First-principles data

Compound  Symmetry  Method  Result
Cu$_{2}$NiTi$_{3}$S$_{8}$  R-3m, #166  DFT-r2SCAN  volume 17.5 Å3/atom
Sr$_{2}$CaAu$_{4}$Sn$_{3}$  P-4m2, #115  DFT-r2SCAN  volume 26.0 Å3/atom
Sr$_{10}$Bi$_{4}$O$_{3}$  I4/mmm, #139  r2SCAN+rVV10  avg. Bader vol. (Sr) 20.8 Å3; avg. Bader vol. (Bi) 58.1 Å3; avg. Bader vol. (O) 17.2 Å3
Ba2Pd3CuGe4  P-4m2  DFT-r2SCAN  Cu quadrupolar coupling constant C$_{Q}$ (absolute value) 7.08 MHz; frequency of the uppermost Cu NQR line 3.54 MHz
PbWO$_{4}$I  C2/m, #12  r2SCAN+rVV10  hole density-of-states effective mass 3.2 m_e; valence-band effective DOS at room temperature 1.4e+20 cm⁻³; energy separation between the two highest valence bands 0.12 eV
FrFe$_{2}$Br$_{8}$  C2/m, #12  r2SCAN+U+rVV10  magnitude of the Fe spin magnetic moment with spin-orbit coupling 3.82 μ_B
Y2In3UTe6  C2/m  r2SCAN+rVV10  electron m* (∥ a) 0.37 m_e; m$_{e}$* along b 0.40 m_e; electron effective mass perpendicular to the ab plane 3.8 m_e
Na$_{2}$Ga$_{2}$GeS$_{6}$  Fdd2, #43  r2SCAN shifted to the HSE06 gap  direct-transition absorption onset at α = 1 × 10⁴ cm⁻¹ 4.02 eV; calculated optical absorption onset relative to E$_{g}$ 0.15 eV; direct-transition absorption onset at α = 10 × 10⁴ cm⁻¹ 4.20 eV; coefficient of direct absorption for 589 nm light 0.00 per μm; limiting efficiency of a 0.5-micrometre-thick solar cell based on the direct absorption spectrum 0.0 %